DFT results

FeW [Cmmm] by GGA-PBEsol => ΔEf 0.1 eV per atom
Al2NbS8Ta [C2] by GGA-PBEsol => d_min(Nb–first shell) 2.278 Å, maximum first-shell bond length around niobium 2.278 Å
α-LiMgP by GW (G0W0 from PBEsol) => theoretical min. direct gap 3.451 eV
SiSn [Pm-3m] by GGA-PBEsol => ΔEf 0.4 eV per atom